Simulation summary

DFT-LDA predicts that the hexagonal NiMnGe(11-20) surface (film thickness 4.1 Å) (remark: doubtful: it includes the strain energy of another functional's geometry) has a γ_surf of 1.93 J/m2.
r2SCAN meta-GGA predicts that the neutral Li interstitial in Cu2SrO3 (space group #65) (36 atoms/cell) has a density of states N(E) averaged over approximately E_F ± 0.4 eV of 0.303 states/eV per atom.
GGA-PBE predicts that an Ag-for-Ru substitution in SnCoRu2 (space group #225) (substitution level 1/16) has a density of states N(E) averaged over approximately E_F ± 0.4 eV of 1.276 states/eV per atom, a spin polarization near the Fermi level of -34.82 % and a largest local spin magnetic moment μ_spin of 1.971 μ_B.
r²SCAN+rVV10 gives a sheet of GeSb2SeTe3 (space group Cm) (1 layer) (remark: doubtful) an electron affinity (EA) of 4.44 eV.
GGA-PBEsol gives P substituting for S (6-fold site) in a sheet of GeBi2S2Te2 (1 in 8) (remark: doubtful) a workfunction of 5.53 eV.
GGA-PBEsol gives a B-for-N substitution (next to 6 Zr) in ordered Hf0.25Zr0.75N (space group #221) (substitution level 1/16) an a-axis length of 4.557 angstrom, an average bond length at the dopant site (6 nearest neighbors) of 2.288 angstrom and a relative change in volume per atom of 1.194 %.
GGA-PBEsol predicts that a neutral vacant Ga site (site 1 of 3) in a sheet of GaSe (supercell of 36 atoms, under gallium-rich conditions) has a formation energy E_f of 2.32 eV.
GGA-PBE predicts that the AlYO3(11-20) surface (space group #167) (film thickness 8.0 Å) has a calculated E_gap of 3.86 eV.